Simulation summary

Compound & Space group & Method & Spin-fluctuation repulsion μ_s \\
\hline
Zr2H3S2 & R3m & LDA & 0.28 \\